Simulation summary

RuSi3 (I4/mmm) by r2SCAN → formation energy -0.09 eV/atom
PbInTeI (Pmm2) by r2SCAN+rVV10 → computed band gap 0.00 eV